TiSi (Cmmm, #65), +1.5% uniaxial strain along [001], other dimensions held by PET-OMat-S (machine-learned potential) (remark: without LO-TO splitting) → highest phonon wavenumber at q = 0 (without LO–TO splitting) 352 cm-1
ordered Ga0.5Al0.5As (P3m1, #156), +3% biaxial strain in the (0001) plane by PBEsol → ε⊥ (normal to the (0001) plane) -1.259 %